Simulation summary

When Cu3Au-type ZrPt$_3$ is calculated with optB88-vdW, the density of electronic states g(E) within roughly 0.2 eV on either side of the Fermi level is 0.189 states/eV per atom and the average v$_F$ is 3.536 10⁵ m/s.
When SnSi$_4$C (space group Imm2, orthorhombic) is calculated with r2SCAN+SOC, the density of electronic states g(E) within roughly 0.2 eV on either side of the Fermi level is 0.116 states/eV per atom.
When TaPt2S3Se3 (space group P3m1) (-0.8% uniaxial strain along [1-100]) is calculated with HSE12s, the density of electronic states g(E) within roughly 0.2 eV on either side of the Fermi level is 0.200 states/eV per atom.
When Ag$_8$Al (space group I4/mmm, tetragonal) (biaxial ε$_∥$ = +1.5%, (110) plane) is calculated with r²SCAN, the density of electronic states g(E) within roughly 0.2 eV on either side of the Fermi level is 0.268 states/eV per atom, the E$_{strain}$ is 2.107 meV atom⁻¹ and the mean in-plane stress σ$_∥$ (positive = tensile) is 1.319 GPa.
We ran GGA-PBEsol on Au (gold) and found that its density of electronic states g(E) within roughly 0.2 eV on either side of the Fermi level is 0.284 states/eV per atom, its average v$_F$ is 13.37 10⁵ m/s, its polarization-averaged intraband plasma energy is 8.920 eV and its direction-averaged ρλ is 8.376 10⁻¹⁶ Ω m². Experimentally, Au (Fm-3m) has a plasma energy of 9 eV (Drude, interband term separate).
When Ba2NiHg (space group R3m) is calculated with vdW-DF3-opt2, the density of electronic states g(E) within roughly 0.2 eV on either side of the Fermi level is 0.872 states/eV per atom and the average v$_F$ is 3.021 10⁵ m/s.
When ordered W$_{0.5}$Mo$_{0.5}$Si (space group P2$_1$/m, monoclinic) is calculated with optPBE-vdW, the density of electronic states g(E) within roughly 0.2 eV on either side of the Fermi level is 0.151 states/eV per atom.
When TiNbO$_4$ (space group I$\bar{4}$m2, tetragonal) (uniaxial [001] strain of +2%) is calculated with r²SCAN, the density of electronic states g(E) within roughly 0.2 eV on either side of the Fermi level is 0.421 states/eV per atom, the spin polarization near the Fermi level is 77.49 %, the maximum spin magnetic moment on a single atom is 0.444 Bohr magnetons, the E$_{strain}$ is 1.818 meV atom⁻¹ and the longitudinal stress in uniaxial tension (+) or compression (−) is 2.192 GPa.